Calculated properties

crystal & case & functional & remark & result \\
\hline
short-circuited W(110)/Pca2_1-HfO2(001)/W(110) heterostructure & 8 cation planes thick, bcc W strained to fit the film, abrupt single-domain model, polarization counted from cubic fluorite, with 1 O removed for each outermost cation at its top interface, polarized toward the top interface, planes counted from the interface that the polarization points away from & r2SCAN+rVV10 & not checked against measurements & layer-projected DOS at the Fermi energy, cation layer 7 0.050 per eV per cation; layer-projected DOS at the Fermi energy, cation layer 8 0.41 per eV per cation \\
interstitial C near the interface of nitrided SiO2 on the polar faces of 4H-SiC & 5.4 Å into the 4H-SiC from interface 2, the C face, (000-1), of 4H-SiC against nitrided SiO2, bonded to 1 C + 2 Si at charge +2, bonded to 4 Si at charge -2 & hybrid DFT (HSE06) & one site in one model; this method missed its lab check & fixed-geometry +1 → 0 level above the valence-band edge of 4H-SiC 2.02 eV; ionic relaxation energy in charge state 0 after a vertical transition from charge state +1 0.53 eV; fixed-geometry 0 → +1 level above the valence-band edge of 4H-SiC 1.01 eV; ionic relaxation energy in charge state +1 after a vertical transition from charge state 0 0.48 eV; ΔQ = (Σ mi ΔR_i²)^½ between charge states +1 and 0 1.2 amu^½ Å \\
HfO2/SiO2 gate stack on Si(110) & O atom (bonded to 3 Hf at 1.97 to 2.66 Å; 2.8 Å from the defect's centre; 2.5 Å into the amorphous HfO2 from the SiO2/HfO2 interface nearest the channel's upper face) at an O vacancy (charge 0; 2.9 Å into the amorphous HfO2 from the SiO2/HfO2 interface nearest the channel's upper face) in a stack & PBEsol ΔSCF on HSE06 geometries & atoms' shifts narrowly missed their lab check; one small model of the interface; includes this model's interface dipole & ΔEFS(O 1s) relative to the mean line in defect-free amorphous SiO2 on the channel's upper face -1.46 eV \\
bare anatase TiO2(101) & C atom (bonded to 3 H and Si; one of 3 alike) of intact adsorbed SiHMe3, coverage 0.86 per nm² & PBEsol ΔSCF on r2SCAN+rVV10 geometries & not checked against measurements & core-level C 1s binding-energy shift (relative to C bonded to 3 H and Si in gaseous SiHMe3) -0.32 eV \\
reaction Rh(acac)(cod)* → Rh(CH3C(O)CHC(CH2)O)(cod)* + H* on Rh(100) & acac: acetylacetonate, cod: 1,5-cyclooctadiene & harmonic transition-state theory on optB88-vdW//rev-vdW-DF2 & the same calculation in rev-vdW-DF2 missed its lab check on barriers; a bond is so stretched that an adsorbate may be little more than its pieces & common logarithm of the rate constant of the back reaction in s⁻¹ per site, at 300 °C and unit coverages 3.8 \\
amorphous SiOCN with 11% H (modelled as Si40O40N18C10H14) & reaction Si-O + H2S → Si-SH + H-O of one molecule with one Si-O bond, lowest found in a search over such bonds & rev-vdW-DF2 on r2SCAN+rVV10 geometries & the same calculation in r2SCAN+rVV10 missed its lab check on reaction energies; the glass is a bond-switching model & ΔE_rxn (vs. free molecule + empty glass, negative = favourable) 0.02 eV \\
amorphous Hf2Si2O5N2 network & one Ar atom, at the migration bottleneck of one glass model, centred 1.04 Å from the nearest atom before gas insertion, tightest contact 2.51 Å from guest Ar to host O & r2SCAN on r2SCAN+rVV10 geometries & not checked against measurements; a learned potential made the glass; bonds of the glass change; what the saddle joins is unconfirmed; the top is approximate, as no saddle converged & overall permeation barrier along the optimal minimum-energy path (MEP) through the glass, referenced to the isolated gas species 4.84 eV; bottleneck energy of the easiest diffusion path through the glass, relative to the most stable site 4.91 eV \\
bilayer of boron phosphide on MoSSe (Se-Mo-S from the bottom) with its upper layer shifted 5/6 of the cell's long diagonal from AbA Ac stacking & sites lettered from the bottom, anions in capitals, strained to a common lattice, AbA Ba is at 1/3 & r2SCAN+rVV10 & not checked against measurements & energy relative to AbA Ba stacking 6.39 meV per unit cell; interlayer spacing d (between the facing atomic planes) 3.572 Å; electrostatic potential offset between vacuum plateaus (top minus bottom) -571.8 mV \\
reactant complex of the gas-phase abstraction SiH(N(CH3)2)3 + Cl → SiH(N(CH2)(CH3))(N(CH3)2)2 + HCl & doublet spin state & ωB97M-V//ωB97X-D3(BJ) & not checked against measurements & enthalpy at 298 K with respect to the infinitely separated reactants -85.7 kJ/mol \\
CF2C(OH)CHC(CF3)OH adsorbed on Al/Cu-terminated η2-CuAl(001) (axes b < c < a) & - & r2SCAN+rVV10//rev-vdW-DF2 & the same calculation in rev-vdW-DF2 missed its lab check on binding energies & harmonic ΔG_ads at 200 °C, 10 Pa -1.02 eV; harmonic ΔG_ads at 300 °C, 10 Pa -0.70 eV; harmonic ΔG_ads at 400 °C, 10 Pa -0.37 eV \\
GaAs(110), with one OH on each top Ga and one H on each top As & reaction O-H* + Ti(NMe2)4 → O-Ti(NMe2)3* + HNMe2 (first ligand exchange), 1.35 nm² cell & rev-vdW-DF2//r2SCAN+rVV10 & not checked against measurements & energy of adsorption before reaction, with negative values for bound states -0.87 eV; reaction energy with both reactants and products at infinite separation -1.15 eV; reaction energy for the lowest-energy site found, between separated reactants and separated products -1.65 eV; reaction energy to the adsorbed product state, referenced to the separated reactants, before desorption -1.31 eV; desorption energy of the gaseous product 0.16 eV \\
hydrolytic cleavage of the germanium–silicon bond of the SiGe model compound GeH(SiH3)(OH)-SiH3 facilitated by aqueous NH3 & associative pathway, 3 additional explicit waters, etchant concentration 1 mol/L & ωB97M-V/SMD//B3LYP-D4 & this method missed its lab check & electronic energy of the product complex relative to the isolated reactants -45.8 kJ/mol \\